| Crystal | Space group | System | Functional | Surface formation energy [J/m²] |
|---|---|---|---|---|
| orthorhombic In1 N1 Ti3 (130) | Cmcm | - | r2SCAN | 1.84 |
| orthorhombic Cs3 Sb1 Te4 (001) | Pnma | - | r2SCAN+rVV10 | 0.22 |
| cubic perovskite SrNbO3 | Pm-3m | (221) surface | r2SCAN | 1.42 |
| tetragonal Ge3 La5 N1 (201) | P4/ncc | - | PBEsol | 0.95 |